Calculated properties

## Zr-Nb-P metallic glass (18 at.% Nb and 15 at.% P, balance Zr)
DFT (r2SCAN) results
remark: a learned potential made the glass
E: 86.590 GPa

## V<sub>3</sub>Zn [Cmmm, no. 65]
DFT (r2SCAN) results
E: 124 GPa
incompressibility K: 107 GPa
universal anisotropy factor A<sub>U</sub>: 1.8

## amorphous W62Ta27Ni11
DFT (r2SCAN) results
remark: a learned potential made the glass
E: 156.251 GPa

## Fe-B-Ni metallic glass (14 at.% B and 9 at.% Ni, balance Fe)
DFT (r2SCAN) results
remark: a learned potential made the glass
E: 148.275 GPa

## Ni-Ta-Zr-P metallic glass (24 at.% Ta, 14 at.% Zr and 11 at.% P, balance Ni)
DFT (r2SCAN) results
remark: a learned potential made the glass; the density missed its lab check
E: 120.031 GPa
mean coordination by solid-angle shells: 11.840
mean bond length by solid-angle shells: 2.735 Å

## amorphous W64Ta24Cu12
DFT (r2SCAN) results
remark: a learned potential made the glass
E: 156.084 GPa

## Ni-Zr-B metallic glass (27 at.% Zr and 12 at.% B, balance Ni)
DFT (r2SCAN) results
remark: a learned potential made the glass; the density missed its lab check
E: 118.257 GPa
mean coordination by solid-angle shells: 11.623
mean bond length by solid-angle shells: 2.611 Å

## Fe<sub>9</sub>ZnGe<sub>2</sub> [I4/mmm, no. 139]
DFT (r2SCAN) results
E: 114 GPa
universal anisotropy factor A<sub>U</sub>: 7.8

## Fe-B-Co-Si metallic glass (16 at.% B, 11 at.% Co and 10 at.% Si, balance Fe)
DFT (r2SCAN) results
remark: a learned potential made the glass
E: 158.191 GPa

## amorphous Co82Ta18
DFT (r2SCAN) results
remark: a learned potential made the glass; the density missed its lab check
E: 147.931 GPa
mean coordination by solid-angle shells: 12.550
mean bond length by solid-angle shells: 2.589 Å

## Zr-Al metallic glass (22 at.% Al, balance Zr)
DFT (r2SCAN) results
remark: a learned potential made the glass
E: 68.909 GPa

## amorphous Zr36Cu29Y24B11
DFT (r2SCAN) results
remark: a learned potential made the glass; the density missed its lab check
E: 51.367 GPa
mean coordination by solid-angle shells: 11.693
mean bond length by solid-angle shells: 3.022 Å